Calculated properties

crystal, space group, case, experiment, method, remark, result
Si, -, "nearest-neighbor Al(Si)–Fe(i) pair, charge +1, spin 2, about Cs symmetry, nucleus: Si with 4 Si at 2.34 to 2.41 Å and 1 Fe at 2.47 Å, 2.47 Å from the atom with the most spin, mean of 2 alike", -, r²SCAN on HSE06 geometries, -, atomic spin population (Voronoi partitioning) 0.052 electrons
amorphous indium gallium zinc oxide with an atomic ratio of In:Ga:Zn = 2:2:1, -, "Ga atom (bonded to 5 O at 1.85 to 2.10 Å), melt-quench model no. 1, without defects", -, DFT-r2SCAN, such values missed their lab check; a learned potential made the glass, ⁷¹Ga NMR quadrupolar coupling parameter C_Q 12.2 MHz; quadrupolar asymmetry 0.66
"acetone adsorbed on amorphous Si2N2O with 1.7 NH2, 3.4 OH and 3.4 NH per nm²", -, "undissociated, 0.85 molecules/nm²", -, RPBE-D3//r²SCAN+rVV10, "not checked against measurements; one small patch, and a learned potential made the glass; the surface is metastable, as it has a lower form", ΔE_ads (negative means binding) -0.72 eV
(101)-oriented α-cristobalite SiO2 with a single-silanol surface concentration of 4.9 × 10¹⁴ cm⁻², -, "Cl atom (in Cl2H3HfN2; bonded to Hf; one of 2 alike) of the adsorbed product of the step O-HfCl3* + N2H4 → O-HfCl2(NHNH2)* + HCl (earlier: HfCl4 binds at O-H and loses Cl as HCl), surface coverage 0.61 nm⁻²", -, r²SCAN ΔSCF on r²SCAN+rVV10 geometries, not checked against measurements; the product may have lower forms, "ΔBE(Cl 2p3/2) vs. Cl bonded to Hf in HfCl4(g) -1.66 eV; Cl 2p3/2 XPS shift due to initial-state effects, relative to Hf-bound Cl in HfCl4 vapor -1.10 eV; core-hole screening part of the Cl 2p3/2 CLS relative to Cl bonded to Hf in an isolated HfCl4 molecule -0.56 eV"
GaSb, -, Ge(Ga), -, DD-RSH-CAM, this method missed its lab check, highest stable charge state 1 e; lowest thermodynamically stable charge state 0.00 e
"H⁻ formation from gaseous AlHCl by electron-induced ion-pair dissociation, leaving AlCl⁺", -, -, -, ωB97M-V//ωB97X-D3(BJ), not checked against measurements, minimum energy thermochemically required for the reaction at 0 K 9.86 eV
gas-phase dissociative ionization e⁻ + SiBr(NMe2) → Si(NMe2) + Br⁺ + 2 e⁻, -, -, -, CCSD(T)//ωB97X-D3(BJ), not checked against measurements, minimum energy thermochemically required for the reaction at 0 K 15.44 eV
amorphous indium gallium zinc oxide with an atomic ratio of In:Ga:Zn = 1:2:1, -, "O atom (neighbours Ga at 1.88 Å (which has 4 O), Ga at 1.94 Å (4 O), In at 2.16 Å (5 O), Zn at 2.29 Å (4 O); 2.33 Å from the defect) at an O vacancy (charge +2; the missing O was bonded to 2 Ga and 1 Zn; nearest metals Zn at 2.2 Å, Ga at 2.3 Å, Ga at 2.3 Å, Ga at 3.0 Å and Ga at 3.2 Å)", -, r²SCAN with a full core hole, such values missed their lab check; a learned potential made the glass, "ΔE_onset (O K-edge XAS, relative to the same atom without the defect) -0.07 eV; O K-edge absorption centroid shift relative to the same atom without the defect -0.46 eV"
amorphous Si3N4 with 4.3×10¹⁴ cm⁻² NH2 and 4.3×10¹⁴ cm⁻² NH, -, "reaction N-H* + Ru(tmm)(CO)3 → N-Ru(CO)3(tmm·H)* (Ru(tmm)(CO)3 = tricarbonyl(trimethylenemethane)ruthenium), 1.16 nm² supercell", -, optB88-vdW//r²SCAN+rVV10, not checked against measurements; its edge-sharing tetrahedra may be unusually reactive; one patch of a glass that a learned potential made; the reference surface relaxed to a lower form; the slab has a lower form, "reaction energy to the adsorbed products, relative to the separated reactants -0.51 eV"
surface reaction Al(CH3CH(CH2)CH3)2(ads) → Al(CH3CH(CH2)CH3)(ads) + CH3CH(CH2)CH3(ads) on NiAl(110) with Al/Ni termination, -, -, -, harmonic transition-state theory on rev-vdW-DF2, this method missed its lab check on barriers; the saddle has no imaginary mode on a rigid slab, "log10 of the forward rate constant in s⁻¹ at 200 °C 6.7; log10 of the forward rate constant in s⁻¹ at 300 °C 7.6; log10 of the forward rate constant in s⁻¹ at 400 °C 8.2; log₁₀(k_−1/s⁻¹), reverse step, per site with θ = 1 for each reacting adsorbate, T = 300 °C 11.0"
bare C54-TiSi2(001) slab, -, "HfCl4 adsorbed on a full inhibitor layer of aniline (bound by aniline → C6H6N* + H*; 4.5 per nm²), 10 Pa gas pressure, 1.57 nm² cell", -, transition-state theory on optB88-vdW//r²SCAN+rVV10, not checked against measurements; the slab has a lower form; with estimated vibrations, "log10(θ) at adsorption-desorption equilibrium for the intact molecule, 250 °C, reactions ignored -9.9"
gas-phase dissociation PhCOOH → Ph + HOCO, -, parent molecule: benzoic acid, -, PBE0-D3(BJ)//ωB97X-D3(BJ), not checked against measurements, bond cleavage energy at 0 K 4.54 eV
gaseous Ru(CO)3(PF3), -, name: tricarbonyl(trifluorophosphine)ruthenium, -, r²SCAN-D4//ωB97X-D3(BJ), not checked against measurements, vertical ionization potential 8.46 eV; adiabatic IP 7.67 eV; EA_vert 1.73 eV; EA_adiab 2.31 eV; vertical detachment energy of the anion 2.81 eV
cubic Y2O3, Ia-3, "Li(Y), lattice site of multiplicity 8 and Wyckoff letter a, bonded to 6 O, bond lengths averaging 2.28 Å", -, DFT-r2SCAN, this charge state isn't settled, "local magnetic moment on the Li atom in charge state +1, within its PAW sphere 0.00 μ_B"
bare Cu(111) slab, -, "reaction Zr(NMe2)4 → C8H23N4Zr* + H* (by C-H scission; Zr(NMe2)4 = tetrakis(dimethylamido)zirconium) at a full inhibitor layer of butanethiol (bound by BuSH → C4H9S* + ½ H2; 6.1 per nm²), less one molecule per cell,, 1.48 nm² supercell", -, r²SCAN+rVV10, -, transition-state Bader charge of the reacting Cu atom 0.29 e; transition-state Bader charge of the reacting C atom 0.56 e; transition-state Bader charge of the reacting H atom -0.28 e
h-BN on monolayer MoS2, -, Mo atom (bonded to 6 S at 2.39 Å; 3.1 Å into the monolayer MoS2 from the interface) in a stack, -, PBEsol ΔSCF on HSE06+D3(BJ) geometries, atoms' shifts narrowly missed their lab check; one small model of the interface, core-level Mo 3d binding-energy shift (relative to the mean line inside the monolayer MoS2) 0.00 eV; initial-state part of the Mo 3d shift (relative to the mean line inside the monolayer MoS2) 0.00 eV; final-state (screening) part of the Mo 3d shift (relative to the mean line inside the monolayer MoS2) 0.00 eV
TaN(001)/a-HfO2/TaN(001) MIM structure with 4.8 added oxygen atoms per nm², -, Hf atom (bonded to 8 O at 2.10 to 2.35 Å; 5.3 Å into the amorphous HfO2 from the electrode's outer plane) in a stack, -, DFT-r2SCAN, "one small model of the interface; the stack has a lower, rebuilt form", ground-state Bader charge of Hf 2.66 e
Ni2H, P-3m1, -, "NiH0.5 (alloy): formation enthalpy = -2.2 kJ/mol (298 K, calorimetry)", optB88-vdW//rev-vdW-DF2, not checked against measurements, formation enthalpy 0.03 eV atom⁻¹
dissociative attachment process e + ZrOBr2 → O⁻ + ZrBr2 in the gas phase, -, -, -, CCSD(T)//ωB97X-D3(BJ), not checked against measurements, minimum energy thermochemically required for the reaction at 0 K 6.33 eV
Hf0.5Zr0.5O2 in the antipolar Pbca structure with a cation-site Ge doping level of 6.25%, -, "Hf15Zr15Ge2O64 SQS supercell, one configuration, matched to the polar phase's (001) plane at -2% biaxial strain, own lowest-energy orientation", -, DFT (LDA), not checked against measurements, energy relative to the polar orthorhombic Pca2_1 film -15.9 meV per formula unit
the gas-phase dissociation GeHFCl⁻ → GeHF⁻ + Cl, -, -, -, ωB97M-V//ωB97X-D3(BJ), not checked against measurements, D(0 K) 4.50 eV
amorphous form of InGaZnO4, -, "Zn atom (neighbours O at 1.90, 1.90, 1.97 and 2.12 Å; nearest metal Zn at 2.78 Å; 4.67 Å from the defect) at an O vacancy (charge +1; the missing O was bonded to 2 Ga and 1 Zn; nearest metals Ga at 2.3 Å, Zn at 2.7 Å, Ga at 3.2 Å, Ga at 3.3 Å and Zn at 3.5 Å)", -, DFT-r2SCAN, not checked against measurements; a learned potential made the glass; the isotropic part lacks core polarization; this form is never the stable one in HSE06, isotropic part of the ⁶⁷Zn hyperfine interaction -13.7 MHz; ⁶⁷Zn hyperfine tensor eigenvalue closest to zero -12.6 MHz; ⁶⁷Zn hyperfine coupling A_yy (intermediate-magnitude principal value) -13.1 MHz; ⁶⁷Zn hyperfine coupling A_zz (largest-magnitude principal value) -15.5 MHz
Ir, Fm-3m, "defect pair formed by two off-centre O-on-Ir substitutionals, 108-site supercell, 5.82 Å apart, on lattice sites 4.72 Å apart, sharing no host neighbours, each O beside 3 Ir", -, DFT-r2SCAN, "this method missed its lab check on indium's pairs in Cu and Ag; may include binding to the vacancy beside O; the interaction reaches far, so further shells and periodic images may matter", binding energy of the complex (positive if association is favoured) 0.080 eV
gaseous SiH(NiPr2), -, name: (diisopropylamido)hydridosilicon, -, binary-encounter-Bethe (BEB) theory on Hartree-Fock orbitals with an ωB97M-V threshold, not checked against measurements, total electron-impact ionization cross section at 10 eV 0.596 Å²; total electron-impact ionization cross section at 12 eV 1.43 Å²; total electron-impact ionization cross section at 15 eV 3.25 Å²; total electron-impact ionization cross section at 20 eV 7.93 Å²; total electron-impact ionization cross section at 30 eV 14.8 Å²; total electron-impact ionization cross section at 50 eV 20.4 Å²